DFT results

Bi migration by the vacancy mechanism in ZrC in Fm-3m (on C's site, paired with a vacancy of C) was studied in r²SCAN, where its local magnetic moment on Bi in the most stable configuration equals 0 Bohr magnetons, its ground-state relaxation volume equals 25.4 Å³, its minimum Bi-Zr distance in the ground state equals 2.61 Å and its minimum Bi-C distance in the ground state equals 3.33 Å.